Computed values

formula; case; theory; remark; tail-group tilt (from surface normal) [deg]
β-Si3N4(0001) terminated with 6.0 OH nm⁻² and 6.0 NH nm⁻²; ordered monolayer of the silanetriol C6H8O3Si (O-H* + R-Si(OH)3 → O-Si(OH)2R* + H2O, R = phenyl), molecular coverage 2 nm⁻², 1 per periodic cell; rev-vdW-DF2; "this kind of calculation missed its lab check; such tilts were far too large; the silanes aren't cross-linked"; 59
clean Cu(100); ordered monolayer of the alkyne C14H26 (R-C≡CH → RCC* + ½ H2, R = dodecyl), molecular coverage 3.94 nm⁻², 1 per periodic cell; rev-vdW-DF2; "this kind of calculation missed its lab check; such tilts were far too large"; 48